First-principles data

Calculations on an O atom (bonded to 2 In, 1 Ga and 1 Zn at 1.87 to 2.30 Å) in amorphous InGaZnO4 of low density (4.75 g/cm³) (defect-free, quenched sample 2) with LAK on r2SCAN geometries (remark: such values missed their lab check; a learned potential made the glass) yield a C_Q(¹⁷O) of -2.12 MHz.